DFT results

Calculations on the (01-1) surface plane of F6 Ru1 Sr1 [P-1] (top layer F, then F, F and SrRu, from the bulk band edges) with HSE yield an ionization potential of 8.4 eV.
With HSE, we obtain for the (001) surface plane of β-NbON (top layer N, then O, from the bulk band edges) an ionization potential of 7.7 eV.
Calculations on the (001) surface of YbTaO4 [P2/c] (ending in half a plane of O over O, YbTa, O and 2 O, from the bulk band edges) with r²SCAN yield an ionization potential of 7.8 eV.
With HSE, we obtain for the (110) surface plane of orthorhombic LaInO3 [Pnma] (top layer O (out of LaO), then half a plane of O, La (out of LaO) and O, from the bulk band edges) an ionization potential of 6.8 eV.
Calculations on the (10-2) surface plane of O9 Sr3 W2 [C2/c] (top layer O, then O and O, from the bulk band edges) with r²SCAN yield an ionization potential of 7.0 eV.
With HSE, we obtain for the (10-11) surface plane of In7 Te10 [R32] (top layer InTe1.5 (out of In2Te2), then Te, from the bulk band edges) an ionization potential of 5.7 eV.
Calculations on the (001) surface plane of Ca2 H2 O5 Si1 [Pbca] (top layer Ca, then O, from the bulk band edges) with HSE yield an ionization potential of 6.8 eV.
With r²SCAN, we obtain for the (0001) surface plane of Cs1 K2 O8 P2 Sc1 [P-3m1] (top layer half a plane of Cs, then O, from the bulk band edges) an ionization potential of 5.4 eV.
With r2SCAN+rVV10, we obtain for the (101) surface plane of Be1 Ge1 Sb2 [I-42d] (top layer half a plane of Sb, then Be, from the bulk band edges) an ionization potential of 4.3 eV.
With HSE, we obtain for the (100) surface of K2Mg(CO3)2·4H2O [P21/c] (ending in H over O, from the bulk band edges) an ionization potential of 6.7 eV.
Calculations on the (001) surface of FeVO4 [Cmcm] (ending in half a plane of Fe over O, from the bulk band edges) with r2SCAN+U yield an ionization potential of 7.5 eV.
Calculations on the (11-1) surface plane of Cd2 Mg2 Se1 Te3 [C2] (top layer CdTe, then Te, from the bulk band edges) with HSE yield an ionization potential of 6.3 eV.